FeNi2Te4 (Fd-3m) / r2SCAN / density of states N(E) averaged over approximately EF ± 0.4 eV: 0.569 states/eV per atom